{"formula": "rocksalt tantalum carbide", "case": "rhodium-on-tantalum substitution (Rh_Ta)", "xc": "PBEsol", "remark": "not checked against measurements", "ΔE^f (hydrostatic, ΔV/V0 = -1.5%) [meV]": -33, "ΔE^f (hydrostatic, ΔV/V0 = +1.5%) [meV]": 28, "change in defect formation energy at -2% biaxial strain in the (001) plane [meV]": -115, "change in defect formation energy at +2% biaxial strain in the (001) plane [meV]": 31, "strain-induced shift in formation energy, uniaxial stress along [100], ε = -1% [meV]": -19, "strain-induced shift in formation energy, uniaxial stress along [100], ε = +1% [meV]": 9}
{"formula": "ferroelectric orthorhombic hafnium oxide", "case": "yttrium-on-hafnium substitution (Y_Hf), charge 0, spin 1/2, about C1 symmetry, nucleus: Y with 7 O at 2.15 to 2.43 Å, part of the defect, 4.67 Å from the atom with the most spin", "xc": "HSE06", "remark": "a lower, rearranged state exists; the defect's images may have set the spin's place; the electron may be partly the host's own", "site spin magnetisation (Voronoi-cell integration) [electrons]": 0.004, "p-projected spin magnetization within the atom's PAW sphere [electrons]": 0.006, "d contribution to the site's PAW-sphere spin magnetisation [electrons]": 0.001, "f component of the site's PAW-sphere spin magnetisation [electrons]": 0.002}
{"formula": "amorphous Ga-Zn mixed oxide with a molar Ga-to-Zn ratio of 1:1", "case": "O atom (bonded to 1 Ga and 3 Zn; 3.06 Å from the defect) at an O vacancy (charge +2; the missing O was bonded to 4 Zn; nearest metals Zn at 1.8 Å, Zn at 2.1 Å, Zn at 2.4 Å, Zn at 2.5 Å and Ga at 3.0 Å)", "xc": "HSE06 on r2SCAN geometries", "remark": "such values missed their lab check; a learned potential made the glass", "¹⁷O quadrupolar coupling constant C_Q [MHz]": -3.89}
{"formula": "clean Ta(110)", "case": "C atom (bonded to H, N and C, and to Ta of the surface; C-N 1.45 Å, C-C 1.50 Å, C-surface Ta 2.35 Å) of intact adsorbed pyridine, surface coverage 0.81 nm⁻²", "xc": "r2SCAN on r2SCAN+rVV10 geometries", "Bader charge on C in the ground state [e]": -0.04, "final-state partial charge on C from Bader analysis, including the charge of the core hole [e]": -0.86, "Bader electron gain ΔN of the adsorbate in response to core ionization (overestimates the transferred charge)": 0.77}
{"formula": "the reaction CH3CH2OH* → CH3CHOH* + H* on Pt(111)", "xc": "r2SCAN+rVV10//rev-vdW-DF2", "remark": "not checked against measurements", "ΔrE for separately adsorbed species [eV]": -0.41}
{"formula": "reaction Ru(PhEt)(chd)* → Ru(PhEt)* + chd* on Ru(0001) precovered with 7.5 O per nm²", "case": "1.59 nm² cell, PhEt: ethylbenzene, chd: 1,3-cyclohexadiene", "xc": "RPBE//rev-vdW-DF2", "remark": "the path may rise further; only an estimate, as no saddle converged; the reactant is unbound in this method, so this means little", "Ea from the adsorbed reactant [eV]": 1.13}
{"formula": "otherwise bare Si(001)-2×1 with one Ge atom in the nearest like top site that isn't bonded to the site", "case": "reaction SiH2Cl* → SiH2* + Cl* (decomposition of an adsorbed fragment; the group's Cl moves to a surface Si atom that is three or more bonds from its site, and its Si atom bonds to a surface Si atom that is two bonds from its site) at the two atoms of one dimer (Si-SiH2Cl and Si-Cl), in-plane supercell area 2.36 nm²", "xc": "r2SCAN+rVV10", "remark": "this method missed its lab check on barriers; a state with two lone dangling bonds may have a lower, spin-polarized form; the reference surface relaxed to a lower form", "forward activation energy [eV]": 0.56, "reverse activation barrier Ea(rev) [eV]": 1.16}
{"formula": "c-indium oxide", "case": "magnesium-hafnium pair (Mg_In–Hf_In), charge 0, on the In site with 6 O at 2.13 to 2.23 Å and the In site with 6 O at 2.18 Å, atom: Hf with 6 O at 2.04 to 2.18 Å, part of the defect", "xc": "HSE06 ΔSCF on r2SCAN geometries", "remark": "such values missed their lab check, which had only other elements; the frozen core may make Hf's shifts 10 to 20% too large", "ΔEB(Hf 4f) relative to Hf_In (q = +1) [eV]": -0.45}
{"formula": "anatase TiO2(001) hydroxylated to 4.7 terminal OH groups/nm²", "case": "N atom (in C5H9N2, which has no bond to the surface; bonded to 3 C; one of 2 alike) of reacted 1,3-dimethylimidazol-2-ylidene (turned into C5H9N2 (with H from the slab, with no bond to the surface)), surface coverage 0.78 nm⁻²", "xc": "r2SCAN+rVV10", "remark": "the real surface's full reconstruction is left out; other products may be lower", "minimum N–C bond length [Å]": 1.33, "longest N-C bond distance [Å]": 1.46, "height h above the top non-H atom of the adsorbate-free slab [Å]": 1.9}
{"formula": "SiO2(101) (α-cristobalite, 4.9 single silanols/nm²)", "case": "reaction Ge-O-H* + GaMe3 → Ge-O-GaMe2* + CH4 (next cycle's ligand exchange; following O-H* + GeCl4 → O-GeCl3* + HCl and then O-GeCl3* + H2O → O-GeCl2(OH)* + HCl and then O-GeCl2(OH)* + H2O → O-GeCl(OH)2* + HCl and then O-GeCl(OH)2* + H2O → O-Ge(OH)3* + HCl; the grafted Ge is bonded to one O of the surface), A_cell = 1.63 nm²", "xc": "r2SCAN+rVV10", "remark": "not checked against measurements", "energy of adsorption of the unreacted species (exothermic taken as negative) [eV]": -0.87, "E_rxn (non-interacting reactants to non-interacting products) [eV]": -1.34, "ΔE from infinitely separated reactants to infinitely separated products for the best of the sites tested [eV]": -1.78, "E(adsorbed products before desorption) − E(separated reactants) [eV]": -1.63, "energy cost of releasing the product molecule from the surface into the gas phase [eV]": 0.28}
{"formula": "monoclinic gallium oxide", "case": "lithium-hafnium pair (Li_Ga–Hf_Ga), charge -1, on the Ga site with 6 O at 1.94 to 2.07 Å, atom: Hf with 6 O at 1.94 to 2.24 Å, part of the defect", "xc": "r2SCAN", "ground-state Bader charge of Hf [e]": 2.62}
{"formula": "C-substituted cubic BN (F-43m) ([C] = 1.3×10²¹ cm⁻³, 1.56% of B sites)", "case": "periodic impurity array (q = 0), undoped r2SCAN latt. params., site sym. 3m, w/o SOC", "xc": "HSE06 on r2SCAN geometries", "remark": "not checked against measurements", "magnetic moment per dopant atom [μB]": 1, "local magnetic moment of C [μB]": 0.43, "magnetic moment μNN on the neighbors of C [μB]": 0.13}
{"formula": "an adlayer of atomic P on Al/Cu-terminated θ-CuAl2(101)", "case": "1.41 nm² cell", "xc": "rev-vdW-DF2", "remark": "the surface itself rearranges", "eΦ at an adsorbate coverage of 6.4 per nm² [eV]": 4.79, "layer-averaged Bader charge of the adsorbates at a surface density of 6.4 nm⁻² [e]": -1.44, "eΦ at an adsorbate coverage of 8.5 per nm² [eV]": 4.98, "layer-averaged Bader charge of the adsorbates at a surface density of 8.5 nm⁻² [e]": -1.36}
{"formula": "one H atom interacting with a free-standing 1H-MoS2 monolayer containing one V_S on its top face", "case": "at the maximum of the minimum-energy path through the sheet", "xc": "r2SCAN+rVV10", "elevation above the sheet's mid-plane [Å]": -1.41, "H Bader charge [e]": 0.02, "H magnetic moment integrated in the PAW sphere [μB]": 0.00, "minimum interatomic distance d_min between guest hydrogen and the sheet's sulfur [Å]": 1.46, "minimum interatomic distance d_min between guest hydrogen and the sheet's molybdenum [Å]": 1.92, "largest atomic shift in the 2D host lattice [Å]": 0.20}
{"formula": "diamond cubic Si", "sg": "Fd-3m", "case": "Au on Si's site next to interstitial Cr, charge -1, spin 2, about Cs symmetry, nucleus: Si with 3 Si at 2.34 to 2.36 Å, 1 Au at 2.48 Å and 1 Cr at 2.68 Å, 2.68 Å from the atom with the most spin, mean of 2 alike", "xc": "DD-PBE0 on HSE06 geometries", "remark": "sensitive to the k-mesh", "site spin magnetisation (Voronoi-cell integration) [electrons]": -0.061}
{"formula": "gas-phase ligand-exchange reaction Pt(CH3)2(CO)2 + SiH3N(CH3)2 → Pt(N(CH3)2)(CH3)(CO)2 + SiH3CH3", "xc": "ωB97X-D3(BJ)", "bond length r(Pt–C) (reactant 1, reacting bond) [Å]": 2.09, "Pt–C Mayer bond order in the first reactant (reacting bond)": 0.88, "Hirshfeld stockholder charge of the first reactant's platinum atom [e]": 0.27, "second reactant's reacting Si–N bond length [Å]": 1.72, "BO_Mayer(Si–N) of the reacting bond in reactant 2": 1.11, "q_Hirshfeld(Si) in reactant 2 [e]": 0.34}
{"formula": "calcium fluoride", "sg": "Fm-3m", "case": "yttrium-oxygen pair (Y_Ca–O_F), charge 0, C3v symmetry, local vibrational mode: the 2nd highest of 2, 2-fold degenerate", "xc": "RPBE at r2SCAN's lattice", "remark": "may lie within the host's longitudinal optical band", "harmonic vibrational wavenumber [cm-1]": 454}
{"formula": "TiAlN2", "sg": "I41/amd", "case": "bound I–vacancy pair, with the vacancy on the N site,, I adjacent to 3 Al, 3 Ti, 10 N", "xc": "r2SCAN+rVV10 on rescaled r2SCAN geometries", "remark": "not checked against measurements; the small cell strains the interstitial, raising its energy; the small cell strains the trapped impurity, raising its energy", "interstitial I–vacancy binding energy without zero-point correction (positive = attractive) [eV]": 5.97, "Eb(I–vacancy) for interstitial I (positive = bound, incl. r²SCAN ZPE) [eV]": 5.97}
{"formula": "the reaction AlH(CH3)2* → Al(CH3)2* + H* on Al-terminated RuAl(100) precovered with 5.6 Cl per nm²", "case": "1.07 nm² cell", "xc": "harmonic transition-state theory on r2SCAN+rVV10//rev-vdW-DF2", "remark": "the same calculation in rev-vdW-DF2 missed its lab check on clean surfaces' barriers; the barrier may be too high, as the path starts above the reactants' lowest state; the search may have missed a lower arrangement of the layer", "log10 k_fwd (s⁻¹) at 200 °C": 2.5, "log10 k_fwd (s⁻¹) at 300 °C": 4.4, "log10 k_fwd (s⁻¹) at 400 °C": 5.8, "lg(k_rev/s⁻¹) at 300 °C, site-normalised, unit coverages": 2.2, "decadic logarithm of the reactive sticking coefficient at 300 °C in the absence of blocking by the layer": 0.0}
{"formula": "titanium nitride", "sg": "Fm-3m", "case": "(335)-oriented surface, unreconstructed, vicinal to (111) with Ti termination, second-lowest PBEsol edge termination at midpoint chemical potentials, Ti the least coordinated atom (3 neighbours), edge N-rich by 0.33 atoms per period relative to crystal and terraces", "xc": "LDA on rescaled PBEsol geometries", "remark": "not checked against measurements", "vacuum work function [eV]": 4.28, "measured": "TiN (Fm-3m): work function = 3.74 eV"}
{"formula": "amorphous In-Zn mixed oxide with a molar In-to-Zn ratio of 2:1", "case": "O atom (of a hydroxyl; neighbours Zn at 2.08 Å (which has 5 O), In at 2.17 Å (6 O), In at 2.32 Å (6 O); H at 0.981 Å; 0.98 Å from the defect) at interstitial H (charge -1; as a hydroxyl; nearest metals In at 2.2 Å, In at 2.5 Å, Zn at 2.5 Å, In at 2.9 Å and Zn at 3.2 Å)", "xc": "LAK on r2SCAN geometries", "remark": "such values missed their lab check; a learned potential made the glass; it may ionize in a larger cell; metals trap two of the electrons, and in HSE06 such forms are almost never as stable as charge +1", "¹⁷O quadrupolar coupling constant C_Q [MHz]": -6.26, "ηQ": 0.45}
{"formula": "N vacancy near the interface of Si3N4 on the polar faces of Al0.25Ga0.75N", "case": "1.5 Å into the a-Si3N4 layer from interface 1 with the (0001) metal face of Al0.25Ga0.75N, bonded to 1 Ga and 2 Si", "xc": "HSE06", "remark": "one site in one model; the defect moves or rebonds away from this site; not converged with the cell's size; this method missed its lab check", "spacing of the (q/q−1) and (q+1/q) charge transition levels, U_eff = ε(q/q−1) − ε(q+1/q), at q = 0 [eV]": -0.55}
{"formula": "Al-site Ir at the coincidence interface of IrAl(110) on O-terminated α-quartz SiO2(0001)", "case": "Al-site antisite (most open site), one antisite atom every 1.27 nm², 10:6 lattice match of surface cells, rotated 0°, SiO2 under 1.4% and -0.6% strain", "xc": "r2SCAN", "remark": "not checked against measurements; an idealized interface, with no sites tried inside the SiO2; the partner has distorted; the host has moments that may be an artifact", "segregation energy relative to a substitutional site in bulk IrAl (negative = favorable segregation) [eV]": -0.79}
{"formula": "F at the Σ11 (332)[1-10] symmetric tilt grain boundary in fcc Cu", "case": "on Cu sites, solute coverage 0.83 atoms/nm²", "xc": "r2SCAN + Landauer transport", "remark": "this method missed its lab check on pure metals' clean boundaries; may not be converged", "ΔRA relative to the clean boundary [fΩ m²]": 0.090, "Sharvin-corrected specific resistance [fΩ m²]": 0.273, "average probability of electron reflection [%]": 23.4, "Landauer–Büttiker conductance per unit area [×10¹⁵ S/m²]": 0.8588}
{"formula": "surface reaction CH3CHCH* → CH2CHCH* + H* over η2-CuAl(001) (Al/Cu termination, b < c < a setting)", "xc": "r2SCAN+rVV10//rev-vdW-DF2", "remark": "not checked against measurements", "ΔrE for separately adsorbed species [eV]": 0.07}
{"formula": "an As dangling bond (backed by two Ga) near the interface of Al2O3 on As-terminated GaAs(001)", "case": "0.7 Å into the GaAs from interface 1, the upper As-terminated (001) face of GaAs against Al2O3, total charge 0, reaction: among the atoms of As• + NH3, a step that breaks As-As, Al-N and N-H and forms As-N, As-H and Al-N", "xc": "HISS + transition-state theory with a kT/h prefactor", "remark": "one path at one site in one model; a more direct path may be much lower; the dangling bond's spin starts on another atom; more than one step, with one saddle converged; not checked against measurements", "log10 of the ZPE-corrected forward rate constant in s⁻¹ at 125 °C": -21.2, "log10 of the ZPE-corrected forward rate constant in s⁻¹ at 400 °C": -7.0, "log10 of the backward rate constant in s⁻¹, including ZPE correction, at 125 °C": -12.6, "log10 of the backward rate constant in s⁻¹, including ZPE correction, at 400 °C": -1.9}
{"formula": "h-boron nitride", "case": "hydrogen-carbon pair (H_i–C_N), at the measured lattice, charge 0, atom: N with 3 B at 1.44 to 1.45 Å, 2.5 Å from the defect", "xc": "PBEsol ΔSCF on r2SCAN geometries", "remark": "such values missed their lab check", "N 1s core-electron binding energy shift (ΔCEBE) relative to the pristine lattice [eV]": -0.12}
{"formula": "nitrogen on the oxygen site near the SiO2/Si3N4 interface", "case": "a-Si3N4 side, 0.3 Å from interface 2, site with 2 Si nearest neighbors", "xc": "HISS", "remark": "one site in one model; the same calculation in HSE06 missed its lab check", "spacing of the (q/q−1) and (q+1/q) charge transition levels, U_eff = ε(q/q−1) − ε(q+1/q), at q = 0 [eV]": 1.27}
{"formula": "near-interface As vacancy at Al2O3 on As-terminated In0.5Ga0.5As(001)", "case": "3.8 Å into the In0.5Ga0.5As from interface 1, the upper As-terminated (001) face of In0.5Ga0.5As against Al2O3, at a site bonded to 2 Ga + 2 In, Fermi level at the VBM of In0.5Ga0.5As, against grey As", "xc": "HISS", "remark": "one site in one model; not checked against measurements", "defect formation energy in charge state +3 [eV]": 2.54, "defect formation energy in charge state +2 [eV]": 2.78}
{"formula": "clean GaN(10-10)", "case": "reaction AlCl3(g) → AlCl2* + Cl* (dissociative adsorption; AlCl2 goes to the N atom and Cl to the Ga atom) at two top atoms that face each other across a trough (bare Ga and bare N), 1.32 nm² cell", "xc": "transition-state theory on HSE06-D3(BJ)//r2SCAN+rVV10", "remark": "r2SCAN+rVV10 missed its lab check on barriers", "log10 k_ads→TS (k in s⁻¹) at 700 °C": 11.0, "log10 k_ads→TS (k in s⁻¹) at 900 °C": 11.2, "log10 k_ads→TS (k in s⁻¹) at 1100 °C": 11.4}
{"formula": "aqueous cleavage of the Si-P bond of SiH2(OH)-PH2 (a cluster model of phosphorus-doped silicon) by OH⁻ with N(CH3)4⁺", "case": "explicit solvation by 3 extra waters, 1 molar etchant in preassociated form, associative channel", "xc": "ωB97M-V/C-PCM//B3LYP-D4", "remark": "this method missed its lab check", "activation free energy at 25 °C (largest rise from the reactants or any earlier minimum) [kJ mol⁻¹]": 51.4, "log10 of the Eyring rate constant per bond (s⁻¹) at 25 °C and 1 M preassociated etchant": 3.8}
{"formula": "T-phase (P42/nmc) Hf0.5Zr0.5O2 (101) film with 3 layers of metal ions and vacuum on both sides", "case": "alternating Hf/Zr planes, 2 F substituting for each of 4 O per 45 Å² per side, indexed to a 3.6 × 3.6 × 5.2 Å cell", "xc": "one-shot HSE06 on r2SCAN+rVV10 orbitals and geometries", "remark": "not checked against measurements; it may have no barrier to the lower form; only metastable; the k-mesh can miss a band edge", "higher of the two faces' vacuum levels minus the valence band edge energy [eV]": 11.17, "E_vac − E_VBM at the surface with the lower E_vac [eV]": 11.12, "higher-vacuum-level-side electron affinity [eV]": 4.90, "electron affinity relative to the lower of the film's two vacuum levels [eV]": 4.84, "calculated electronic band gap (counting any surface states) [eV]": 6.28}